First-principles data

crystal; space group; system; theory; remark; result
GaMg3CaSr; R3m; -; SCAN; doubtful: it includes the strain energy of another functional's geometry; Ca2Mg3Ga–Sr2Mg3Ga mixing energy (R-3m endmembers as reference) 3.661 meV atom⁻¹
PdTe5; P2/m; +1.8% shear strain between [100] and [010]; DFT (r2SCAN); -; "mean density of states in a window of roughly ±0.2 eV centred on EF 0.375 states/eV per atom; strain energy per atom 0.584 meV atom⁻¹; τ_shear 0.385 GPa"